transition-state theory on rev-vdW-DF2//r2SCAN+rVV10 predicts that the reaction OH* + Hthd → thd* + H2O (Hthd = 2,2,6,6-tetramethyl-3,5-heptanedione (enol)) on a-Al2O3 with a surface OH coverage of 7.2 per nm² (lateral cell area 2.22 nm², under 10 Pa of gas) (remark: this method missed its lab check on sticking probabilities; one patch of a glass that a learned potential made; the slab has a lower form) has a log10 of the net rate per site in s⁻¹, ignoring competing reactions (150 °C) of 4.2, a log10 of the net rate per site in s⁻¹, ignoring competing reactions (250 °C) of 3.4, a log10 of the net rate per site in s⁻¹, ignoring competing reactions (350 °C) of 2.5 and a log10 of the net rate per site in s⁻¹, ignoring competing reactions (450 °C) of 1.8.
transition-state theory on optB88-vdW//r2SCAN+rVV10 predicts that the reaction [C6H6N]* + Ru(cymene)(chd) → [C6H6N]Ru(cymene)* + chd (Ru(cymene)(chd) = (1,3-cyclohexadiene)(p-cymene)ruthenium) at a full inhibitor layer of aniline (bound by aniline → C6H6N* + ½ H2; 1.9 per nm²), less one molecule per cell, on bare Ru(0001) (1.57 nm² cell, gas at 10 Pa) (remark: not checked against measurements; crowded by its periodic images; from a constrained structure, not a true saddle; the separated products may be too high; with estimated vibrations) has a log10 of the net rate per site in s⁻¹, ignoring competing reactions (150 °C) of -3.4, a log10 of the net rate per site in s⁻¹, ignoring competing reactions (250 °C) of -0.2 and a log10 of the net rate per site in s⁻¹, ignoring competing reactions (350 °C) of 1.9.
transition-state theory on optB88-vdW//r2SCAN+rVV10 gives the reaction RuO4 → RuO3* + O* at a full inhibitor layer of butylamine (bound by BuNH2 → C4H10N* + ½ H2; 6.1 per nm²) on bare Cu(111) (1.48 nm² cell, gas at 10 Pa) (remark: not checked against measurements; from a constrained structure, not a true saddle; the adsorbed precursor is ionized, so this holds only at about one per cell; the rate leaves out the wait in a deeper state, so may be far too fast; the top may be a constrained point on the way into the layer; with estimated vibrations) a log10 of the net rate per site in s⁻¹, ignoring competing reactions (150 °C) of -11.1, a log10 of the net rate per site in s⁻¹, ignoring competing reactions (250 °C) of -8.9 and a log10 of the net rate per site in s⁻¹, ignoring competing reactions (350 °C) of -7.3.
transition-state theory on r2SCAN+rVV10 predicts that the reaction CH3O3S* → CH3O2S* + O* at a full inhibitor layer of methanesulfonic acid (bound by MeSO3H → CH3SO3* + ½ H2; 6.1 per nm²) on bare (110) face of tungsten (surface cell area 1.48 nm²) (remark: this method missed its lab check on layers' densities and losses; faster ways of decomposing weren't searched; the products may lie far above their lowest places) has a log10 of the net rate per site in s⁻¹, ignoring competing reactions (150 °C) of -4.0, a log10 of the net rate per site in s⁻¹, ignoring competing reactions (250 °C) of -0.7, a log10 of the net rate per site in s⁻¹, ignoring competing reactions (350 °C) of 1.6 and a log10 of the net rate per site in s⁻¹, ignoring competing reactions (450 °C) of 3.3.
transition-state theory on HSE06-D3(BJ)//r2SCAN+rVV10 gives the reaction SiMe2(NMe2)2 → SiMe2(NMe2)* + NMe2* (SiMe2(NMe2)2 = bis(dimethylamino)dimethylsilane) on a-Ta2O5 with a surface OH coverage of 4.7 per nm² (lateral cell area 1.27 nm², under 10 Pa of gas) (remark: r2SCAN+rVV10 missed its lab check on sticking probabilities; one patch of a glass that a learned potential made; the product can fall back, so it assumes a further step that takes 1 s; the slab has a lower form; with estimated vibrations) a log10 of the net rate per site in s⁻¹, ignoring competing reactions (150 °C) of 0.5, a log10 of the net rate per site in s⁻¹, ignoring competing reactions (250 °C) of -0.6, a log10 of the net rate per site in s⁻¹, ignoring competing reactions (350 °C) of -2.8 and a log10 of the net rate per site in s⁻¹, ignoring competing reactions (450 °C) of -4.5.
transition-state theory on rev-vdW-DF2//r2SCAN+rVV10 gives the reaction Hf(NMe2)4 → HfC8H24N4(H)* (in which the surface's O-H bond parts, with what it took from the surface in brackets; Hf(NMe2)4 = tetrakis(dimethylamido)hafnium) at a full inhibitor layer of trimethoxy(phenyl)silane (bound by SiPh(OMe)3 + H* → SiC8H11O2* + CH4O; 2.5 per nm²), less one molecule per cell, on amorphous HfO2 with 6.7 OH per nm² (1.19 nm² cell, gas at 10 Pa) (remark: not checked against measurements; a product has no bond to the surface, and might desorb; one patch of a glass that a learned potential made; the product can fall back, so it assumes a further step that takes 1 s; the reference layer relaxed to a lower form; with estimated vibrations) a log10 of the net rate per site in s⁻¹, ignoring competing reactions (150 °C) of -18.7, a log10 of the net rate per site in s⁻¹, ignoring competing reactions (250 °C) of -19.1 and a log10 of the net rate per site in s⁻¹, ignoring competing reactions (350 °C) of -19.4.
transition-state theory on rev-vdW-DF2//r2SCAN+rVV10 gives the reaction [C2F3O2]* + Ru(tmm)(CO)3 → [C2F3O2]Ru(tmm)(CO)2* + CO (Ru(tmm)(CO)3 = tricarbonyl(trimethylenemethane)ruthenium) at a full inhibitor layer of CF3COOH (bound by CF3COOH → C2O2F3* + ½ H2; 5.6 per nm²), less one molecule per cell, on clean TiN (100) facet (lateral cell area 1.78 nm², under 10 Pa of gas) (remark: not checked against measurements; from a constrained structure, not a true saddle; its electronic state is in doubt; the final products' energy is unknown; with estimated vibrations) a log10 of the net rate per site in s⁻¹, ignoring competing reactions (150 °C) of -63.1, a log10 of the net rate per site in s⁻¹, ignoring competing reactions (250 °C) of -51.5 and a log10 of the net rate per site in s⁻¹, ignoring competing reactions (350 °C) of -43.6.
transition-state theory on ωB97M-V//r2SCAN+rVV10 predicts that the reaction N-H* + HfCp(OMe)3 → N-Hf(C5H5)(OMe)2* + MeOH (HfCp(OMe)3 = (cyclopentadienyl)trimethoxohafnium) on amorphous Si3N4 with 4.3 NH2 and 4.3 NH per nm² (1.16 nm² cell, gas at 10 Pa) (remark: r2SCAN+rVV10 missed its lab check on sticking probabilities; its edge-sharing tetrahedra may be unusually reactive; one patch of a glass that a learned potential made; the slab has a lower form) has a log10 of the net rate per site in s⁻¹, ignoring competing reactions (150 °C) of 1.6, a log10 of the net rate per site in s⁻¹, ignoring competing reactions (250 °C) of 0.4, a log10 of the net rate per site in s⁻¹, ignoring competing reactions (350 °C) of -0.5 and a log10 of the net rate per site in s⁻¹, ignoring competing reactions (450 °C) of -1.2.